First-principles data

Q: What does r2SCAN meta-GGA give for PdCuAs [I4mm]?
A: The Pd 4d electron count per atom (filled states) is 9.3, the centroid of the occupied Pd 4d PDOS (E_F = 0) is -3.42 eV, the Cu 3d electron count per atom (filled states) is 9.7, the centroid of the occupied Cu 3d PDOS (E_F = 0) is -2.90 eV, the As 4s electron count per atom (filled states) is 1.8 and the centroid of the occupied As 4s PDOS (E_F = 0) is -11.23 eV.

Q: What does r2SCAN+rVV10 give for LiPbPuBr6 [P-31c]?
A: The ΔE to next VB (same spin) is 0.00 eV and the depth of the opposite-spin valence-band top below the VBM is 1.15 eV.

Q: What does r2SCAN meta-GGA give for PdAgZnGa [F-43m]?
A: The real dielectric function ε_1(633 nm) is -8.2 and the ε″(633 nm) is 4.0.

Q: What does r2SCAN with spin–orbit coupling give for C10H20O7 [P-1]?
A: The SOC-corrected r2SCAN band gap is 5.73 eV.

Q: What does r2SCAN meta-GGA give for CuAuAl [C2/m]?
A: The DOS at E_F with SOC is 0.27 per eV per atom.

Q: What does r2SCAN meta-GGA give for Hf2FeRu [P4/mmm]?
A: The L* is 75, the a* value is 0.00, the CIELAB b* is -3 and the chroma in the CIE L*a*b* colour space is 3.

Q: What does r2SCAN meta-GGA give for PbZrO4 [I41md]?
A: The effective mass of holes in the a–b plane is 2.0 mₑ and the hole effective mass along the c axis is 2.0 mₑ.

Task: estimate the r2SCAN+rVV10 result for Ta2W2O11 [R-3m].
Answer: Ta 5d electron count per atom (filled states) 2.2, occupied Ta 5d band centre relative to the VBM -3.70 eV, W 5d electron count per atom (filled states) 3.1, occupied W 5d band centre relative to the VBM -3.63 eV, O 2p electron count per atom (filled states) 4.8 and occupied O 2p band centre relative to the VBM -2.19 eV

Q: What does r2SCAN meta-GGA give for VWPt14 [P4/mmm]?
A: The magnetization M is 0.00 Bohr magnetons per atom.

Task: estimate the r2SCAN meta-GGA result for CaAgZn [Pnma].
Answer: hyperbolic bandwidth 0.00 eV and absorptive part ε_2 of the interband dielectric function averaged from 800 to 2500 nm 31

Q: What does r2SCAN+U give for Y2MgMnO6 [C2/m]?
A: The asymptotic Curie temperature is -6.8 K.

Task: estimate the r2SCAN+rVV10 result for Sc2SbTe [R3m].
Answer: unscreened free-electron (Drude) plasma energy 2.82 eV, unscreened plasma energy (minimum over polarisation directions) 1.78 eV, ħω of the lowest plasmon 16.10 eV, interband absorption edge 0.55 eV, solar energy absorption of an opaque layer 60 % and visible light transmittance of a 10 nm film 32 %

Q: What does r2SCAN meta-GGA give for YMn9Si2 [I4_1/amd]?
A: The average Bader volume of Y is 15.9 Å³, the average Bader volume of Mn is 14.3 Å³ and the average Bader volume of Si is 17.6 Å³.

Q: What does r2SCAN meta-GGA give for WCrMnGa [F-43m]?
A: The average Bader volume of W is 16.8 Å³, the average Bader volume of Cr is 10.8 Å³, the average Bader volume of Mn is 11.8 Å³ and the average Bader volume of Ga is 12.8 Å³.

Task: estimate the r2SCAN meta-GGA result for CsAg(BF4)2 [R-3].
Answer: DOS effective mass m_d* of the conduction band 0.85 mₑ, CB effective density of states at 300 K 2e+19 cm⁻³, energy separation between the two lowest conduction bands 2.65 eV, density of states effective mass of holes 46 mₑ, hole effective density of states (Nv) at 300 K 7.7e+21 cm⁻³ and E(VB) − E(VB−1) 0.00 eV

Task: estimate the r2SCAN meta-GGA result for KCdBO3 [P6_3/mmc].
Answer: r2SCAN band gap without spin-orbit coupling 2.83 eV

Task: estimate the r2SCAN with spin–orbit coupling result for Pb4Pt2Sb2O13 [Imm2].
Answer: valence-band spin splitting 0.00 meV and conduction-band spin splitting Δ_c 0.00 meV

Task: estimate the r2SCAN meta-GGA result for AgCNH2S2 [I-42d].
Answer: energy above hull (E_hull) 76 meV/atom, crystal binding energy relative to isolated atoms 3.80 eV per atom and ρ 3.40 g/cm3

Q: What does r2SCAN+rVV10 give for Ca4GeSe5 [I4]?
A: The band gap pressure coefficient is -81.2 meV/GPa, the calculated band gap volume deformation potential is 4.16 eV, the calculated V(∂E_g^dir/∂V) is 4.09 eV and the bulk modulus under hydrostatic loading is 51.3 GPa.

Task: estimate the r2SCAN meta-GGA result for potassium chlorite (KClO2) [Cmcm].
Answer: E(VB) − E(VB−1) 0.32 eV

Task: estimate the r2SCAN meta-GGA result for Au5Zn4Al [P4/mmm].
Answer: bulk modulus B_0 137 GPa

Task: estimate the r2SCAN+rVV10 result for TlPuH2Br8 [P-1].
Answer: nearest-neighbour bond length d(H–Br) 1.45 angstrom, nearest-neighbour bond length d(Pu–Br) 2.68 angstrom and nearest-neighbour bond length d(Tl–Br) 3.20 angstrom

Q: What does r2SCAN+rVV10 give for C6H10NNaO9S [P-1]?
A: The elastic stiffness constant C44 is 8.1 GPa, the elastic stiffness constant C55 is 9.8 GPa, the elastic stiffness constant C66 is 13.7 GPa, the elastic stiffness constant C14 is 1.1 GPa, the elastic stiffness constant C15 is -3.4 GPa and the elastic stiffness constant C16 is -3.6 GPa.

Q: What does r2SCAN+rVV10 give for Ba3Pd2Sb3 [Cmcm]?
A: The reflectance at a wavelength of 450 nm is 35 %, the reflectance at a wavelength of 550 nm is 40 %, the reflectance at a wavelength of 633 nm is 40 % and the reflectance at a wavelength of 650 nm is 41 %.

Q: What does r2SCAN meta-GGA give for Mn2P [Pnma]?
A: The resistivity–mean free path product along the worst axis is 37.0 ×10⁻¹⁶ Ω m² and the spin polarisation of the current is -3 %.

Q: What does r2SCAN meta-GGA give for MnFe2ZnC [P4/mmm]?
A: The log-log slope of magnetic moment versus volume is 1.07 and the bulk modulus under hydrostatic loading is 137 GPa.

Task: estimate the r2SCAN+rVV10 result for MnMo2Se4S2 [Cc].
Answer: ΔH_f -0.71 eV per atom

Q: What does r2SCAN+rVV10 give for KLiNbBr6 [C2/c]?
A: The asymptotic Curie temperature is 5.7 K.

Task: estimate the r2SCAN meta-GGA result for Sc2HfRu3 [P-3m1].
Answer: rigidity modulus 75.3 GPa, elastic modulus (E) 197 GPa, Poisson ratio 0.31, ρ 9.63 g/cm3, bulk modulus under hydrostatic loading 172 GPa and elastic anisotropy index Aᵁ 0.43

Q: What does r2SCAN meta-GGA give for Sr2Tc2Si2C [C2/m]?
A: The magnitude of C_Q(Tc) is 16.2 MHz, the highest ν_NQR(Tc) is 2.50 MHz, the electric field gradient V_zz at Si is 4.62 ×10²¹ V/m², the quadrupole asymmetry parameter for silicon is 0.59, the electric field gradient V_zz at C is -3.38 ×10²¹ V/m² and the quadrupole asymmetry parameter for carbon is 0.37.

Q: What does r2SCAN meta-GGA give for TiAgZn4 [P6/mmm]?
A: The volume is 15.1 A^3/atom.

Q: What does r2SCAN meta-GGA give for Ba3SnGe2O8 [P-3m1]?
A: The effective mass of electrons in the (001) plane is 1.5 mₑ and the conduction-band effective mass along c is 2.0 mₑ.